Calculated properties

According to GGA-PBEsol, tetragonal Cs2KRbHg2Te2 (P4222) has a formation energy of -0.73 eV/atom.